Calculated properties

## Ag2AlF7Zn weberite
r2SCAN+rVV10 results
electron band mass: 0.54 mₑ

## cubic Ca2O4Sn [#227]
HSE06 with spin-orbit coupling where it matters, over all directions results
electron band mass: 0.38 mₑ

## monoclinic O7Sb3Ta [#4]
HSE06 with spin-orbit coupling where it matters, over all directions results
electron band mass: 0.77 mₑ

## orthorhombic LaRbS4Si [#62]
r2SCAN, without spin-orbit coupling, over all directions results
electron band mass: 2.11 mₑ

## HgCd5O6 [C2/m]
HSE06 with spin-orbit coupling where it matters, over all directions results
electron band mass: 0.15 mₑ

## monoclinic CuIn2PS2 [#8]
DFT-r2SCAN results
electron band mass: 0.10 mₑ

## rhombohedral CMgN2 [#166]
r2SCAN, without spin-orbit coupling, over all directions results
electron band mass: 0.95 mₑ

## orthorhombic CuGaMnS3 [#20]
r2SCAN+rVV10 results
electron band mass: 0.67 mₑ

## monoclinic CaGa4O7 [#15]
DFT-r2SCAN results
electron band mass: 0.38 mₑ

## monoclinic BaBr2O6 [#15]
HSE06 with spin-orbit coupling where it matters, over all directions results
electron band mass: 1.49 mₑ

## tetragonal ordered Mg0.5Cd0.5Se [#115]
r2SCAN+rVV10, without spin-orbit coupling, over all directions results
electron band mass: 0.18 mₑ

## beta-Si3N4 [P63/m]
HSE06 with spin-orbit coupling where it matters, over all directions results
electron band mass: 0.49 mₑ
observed: Si3N4 (amorphous): electron mass = 0.5 m_e (film, approximate value)

## monoclinic KS2Sb [#15]
r2SCAN, without spin-orbit coupling, over all directions results
electron band mass: 0.65 mₑ

## tetragonal S2Sr [#140]
r2SCAN+rVV10, without spin-orbit coupling, over all directions results
electron band mass: 0.57 mₑ

## monoclinic S2TeZn3 [#9]
DFT-r2SCAN results
electron band mass: 0.17 mₑ

## orthorhombic O4SnW
HSE06 with spin-orbit coupling where it matters, over all directions results
electron band mass: 1.39 mₑ

## cubic ordered Mg0.75Zn0.25Se [#215]
r2SCAN+rVV10, without spin-orbit coupling, over all directions results
electron band mass: 0.20 mₑ

## PbTiO4 [I41md], carriers: electrons
HSE06 with spin-orbit coupling where it matters, over all directions results
electron band mass: 0.40 mₑ

## wolframite InTaO4 [P2/c]
r2SCAN+rVV10 results
electron band mass: 1.14 mₑ

## cubic CoNbSn [#216]
r2SCAN+rVV10, without spin-orbit coupling, over all directions results
electron band mass: 1.44 mₑ

## AgHg2AlS4 [I-42m]
r2SCAN+rVV10, without spin-orbit coupling, over all directions results
electron band mass: 0.15 mₑ

## monoclinic CdNa2O8S2 [#15]
r2SCAN+rVV10 results
electron band mass: 0.57 mₑ

## tetragonal O6SnTi2 [#136]
HSE06 with spin-orbit coupling where it matters results
electron band mass: 1.16 mₑ

## monoclinic Al2BeN4Si [#7]
HSE06 with spin-orbit coupling where it matters, over all directions results
electron band mass: 0.51 mₑ

## Ba16HgMn7I48 [P-1]
r2SCAN+U+rVV10, without spin-orbit coupling, over all directions results
remark: or more
electron band mass: 50.00 mₑ

## rhombohedral CCaN2 [#166]
HSE06 with spin-orbit coupling where it matters, over all directions results
electron band mass: 0.60 mₑ

## trigonal CaN2Zn2 [#164]
r2SCAN, without spin-orbit coupling, over all directions results
electron band mass: 0.17 mₑ

## corundum-type Mg4O9Ta2 [#165]
r2SCAN, without spin-orbit coupling, over all directions results
electron band mass: 1.42 mₑ

## orthorhombic BaO6Ta2 [#55]
HSE06 with spin-orbit coupling where it matters, over all directions results
electron band mass: 1.59 mₑ

## orthorhombic N4WZn3 [#31]
r2SCAN, without spin-orbit coupling, over all directions results
electron band mass: 1.20 mₑ

## rock salt BaO [#225]
r2SCAN, without spin-orbit coupling, over all directions results
electron band mass: 0.51 mₑ
observed: BaO (phase not stated): electron mass = 0.59 m_e (600 K, Hall mobility)

## normal spinel Al2MgO4
HSE06 with spin-orbit coupling where it matters, over all directions results
electron band mass: 0.39 mₑ